Calculated properties

[r2SCAN+rVV10] Cs2RbPaS4 (P2/m): mean electron mass = 6.70 m_e
[r2SCAN] SrTaO2N (Pc): mean electron mass = 0.51 m_e
[r2SCAN+U] double perovskite Ba2MnWO6 (Fm-3m): mean electron mass = 1.60 m_e
[r2SCAN+U] CaGe2VO7 (C2): mean electron mass = 8.80 m_e
[r2SCAN+rVV10] Sn2SeBrCl (P2/c): mean electron mass = 0.35 m_e
[r2SCAN] KTlSeO4 (Cmcm): mean electron mass = 1.10 m_e
[r2SCAN+rVV10] C28H40Cl4N2Nb (P1): mean electron mass = 27.00 m_e
[r2SCAN] Cd2B2O5 (P-1): mean electron mass = 0.44 m_e